First-principles data

Formula & Case & Method & Remark & Result \\
\hline
In-Ga-Zn oxide (amorphous, 1:4:1 metal atomic ratio) & O atom (bonded to 1 In and 2 Ga at 1.84 to 2.19 Å), pristine, quenched model 4 & HSE06 on r²SCAN geometries & such values missed their lab check; a learned potential made the glass & quadrupole coupling C_Q of ¹⁷O 5.01 MHz \\
amorphous InGaZnO4 of low density (5.24 g/cm³) & O atom (neighbours Ga at 1.83 Å (which has 4 O), In at 1.99 Å (4 O), Zn at 2.04 Å (4 O); 2.85 Å from the defect) at an O vacancy (charge 0; the missing O was bonded to 2 In and 1 Zn; nearest metals In at 1.8 Å, Zn at 2.1 Å, In at 2.5 Å, Ga at 3.1 Å and Ga at 3.6 Å), 1 eV broadening, energy scale calibrated to ZnO's measured peak & r²SCAN with a full core hole & such values missed their lab check; a learned potential made the glass & onset of the O K-edge absorption (where the cross-section reaches 0.25 Mb) 530.75 eV; centroid of the O K-edge absorption (over 528 to 548 eV) 538.47 eV; peak energy of the O K-edge absorption (1st of 4 peaks) 531.3 eV; peak energy of the O K-edge absorption (2nd of 4 peaks) 535.2 eV; peak energy of the O K-edge absorption (3rd of 4 peaks) 539.0 eV; peak energy of the O K-edge absorption (4th of 4 peaks) 541.2 eV \\
reaction [Co(C10H13N2O8)(H2O)]⁻(aq) ⇌ [Co(C10H12N2O8)(H2O)]²⁻(aq) + H⁺(aq) & ligand, in any protonation state: ethylenediaminetetraacetate & ωB97M-V/SMD//B3LYP-D4 with no outer waters and a literature proton hydration energy & this method missed its lab check; the method's mean absolute error on like measurements is 4.1 log units & pKa at 25 °C 1.5; standard Gibbs energy of reaction at 25 °C 8.8 kJ/mol \\
dissociation of adsorbed CH3C(CH2)(CH3)N into adsorbed CH3C(CH2)CH3 and N on B-precovered Mo(110) (23.2 B atoms per nm²) & cell cross-section 1.12 nm^2 & harmonic transition-state theory on RPBE//rev-vdW-DF2 & - & log10 of the forward rate constant in s⁻¹ (200 °C) 2.1; log10 of the forward rate constant in s⁻¹ (300 °C) 4.2; log10 of the forward rate constant in s⁻¹ (400 °C) 5.6; log10 of the backward rate constant in s⁻¹ (300 °C, per site at unit coverages) 2.1 \\
breakdown of SiH(CH3)3 already adsorbed on copper (111) into SiH(CH3)2* and CH3* & - & optB88-vdW//rev-vdW-DF2 & not checked against measurements & reaction energy (each species adsorbed separately) 0.69 eV \\
CH3CHOH on Me-amd-precovered Rh(111) (2.5 Me-amd/nm²) & 1.57 nm² cell, Me-amd: N,N'-dimethylacetamidinate & optB88-vdW//rev-vdW-DF2 & the same calculation in rev-vdW-DF2 missed its lab check on clean surfaces; the clean surface's cell may differ in width & change in adsorption energy from the clean surface (positive if weaker) -0.03 eV \\
hydroxylated α-Al2O3(0001) (15.3 bridging OH/nm²) & band of the antisymmetric Si-C stretch of CH3 bonded to Si (mixed with the Al-O stretch of OH bonded to two Al; 2 modes per cell) at the reacting site before the step O-SiMe3* + Al2Me6 → O-Al2Me5* + SiMe4 (earlier: SiMe3(NMe2) binds at O-H and loses NMe2 as HNMe2), supercell cross-section 1.4 nm² & DFT (PBEsol) & not checked against measurements; rough, from few k-points & infrared intensity (per cell, summed over both in-plane directions) 33 km/mol \\
Ga-Zn-O in the amorphous phase (Ga:Zn at. ratio 1:2) & Zn atom (with a share of the trapped electrons; neighbours O at 1.94, 2.08 and 2.15 Å; nearest metal Zn at 2.46 Å; 4.96 Å from the defect) at interstitial H (charge -1; as a hydroxyl; nearest metals Zn at 2.4 Å, Zn at 2.4 Å, Zn at 2.7 Å, Zn at 2.9 Å and Ga at 3.3 Å) & HSE06 on r²SCAN geometries & such values missed their lab check; a learned potential made the glass; metals trap two of the electrons, and in HSE06 such forms are almost never as stable as charge +1; includes a lasting rearrangement of the glass & quadrupole coupling C_Q of ⁶⁷Zn -25.0 MHz; field-gradient asymmetry η 0.70 \\
gas-phase ion-pair formation e⁻ + Ti(SiMe3)(OMe)3 → Ti(SiMe3)(OMe)2⁺ (rearranged) + OCH3⁻ + e⁻ & - & r²SCAN-D4//ωB97X-D3(BJ) & not checked against measurements & thermochemical threshold energy at 0 K 8.76 eV \\
metathesis reaction In(CH3)3 + BBr3 → In(CH3)2Br + BBr2CH3 in the gas phase & - & CCSD(T)//ωB97X-D3(BJ) & not checked against measurements & reaction enthalpy at 298 K -126.8 kJ/mol \\
reaction Ru(chd)(CO)3* → Ru(cyclo[CH2CHCHCHCHCH])(CO)3* + H* on Al/Ru-terminated RuAl(110) & chd: 1,3-cyclohexadiene & optB88-vdW//rev-vdW-DF2 & this method puts whole depositions too far uphill; a ligand is bound by another atom than usual & reaction energy (each species adsorbed separately) -0.22 eV \\
Si2H6* → 2 SiH3* step on the Si-terminated NbSi2(10-12) surface at a precoverage of 7.8 CH3 per nm² & cell cross-section 1.53 nm^2 & r²SCAN+rVV10//rev-vdW-DF2 & not checked against measurements; the surface itself rearranges; an adsorbed state may be short-lived; it may split as it lands; the layer rearranges into a higher form than its reference, and a lower one may exist; may include a further rebuilding of the surface & reaction energy (each species adsorbed separately) -0.61 eV \\
InSb (F-43m) with Cd replacing 3.12% of the In atoms (4.5×10²⁰ cm⁻³) & neutral dopant repeated periodically, cell clamped at the dopant-free r2SCAN+rVV10 lattice, SO coupling ignored & HSE06 on r²SCAN geometries & not checked against measurements & Fermi level below the valence band edge (undoped host with as many holes in jellium) 0.205 eV \\
α-cristobalite SiO2(101) with a single-silanol density of 4.9 nm⁻² & band of the Hf-N stretch of N bonded to two C and Hf (mixed with the torsion of CH3 bonded to C; one mode per cell) at the reacting site after the step O-H* + Hf(NEt2)4 → O-Hf(NEt2)3* + HNEt2, supercell cross-section 1.6 nm² & DFT (PBEsol) & such values missed their lab check in r2SCAN+rVV10; the product may have lower forms; less sure, as it couples to atoms that were held & harmonic wavenumber 305 cm-1 \\
gas-phase ligand exchange PtH2(MeCp)(CH3) + AlH3 → PtH3(MeCp) + AlH2(CH3) & - & transition-state theory with Eckart tunneling on PBE0-D3(BJ)//ωB97X-D3(BJ) & not checked against measurements; part of the path wasn't followed, so the barrier may be higher & log10 of the rate constant in cm³ molecule⁻¹ s⁻¹ (100 °C, high-pressure limit) -16.1; log10 of the rate constant in cm³ molecule⁻¹ s⁻¹ (200 °C, high-pressure limit) -15.6; log10 of the rate constant in cm³ molecule⁻¹ s⁻¹ (300 °C, high-pressure limit) -15.2; log10 of the rate constant in cm³ molecule⁻¹ s⁻¹ (400 °C, high-pressure limit) -14.9 \\
Si-O bond-breaking step in wet etching of SiO2 (modeled by the Si(OSiH3)F2-OSiH3 cluster) by liquid water & 4 additional explicit water molecules, pure water, associative mechanism & PBE0-D3(BJ)/SMD//B3LYP-D4 & this method missed its lab check & Gibbs energy of the third intermediate relative to the separated reactants (adduct, 25 °C) 47.1 kJ/mol; Gibbs energy of the fourth transition state relative to the separated reactants (Si-O breaks, 25 °C) 49.6 kJ/mol; Gibbs energy of the product complex relative to the separated reactants (25 °C) 30.9 kJ/mol \\